Computed values

When Cu2 Sc2 Zn1 in Immm is calculated with r2SCAN meta-GGA, the bandwidth of hyperbolic dispersion is 0.00 eV and the ⟨ε2^inter⟩ (800–2500 nm) is 47.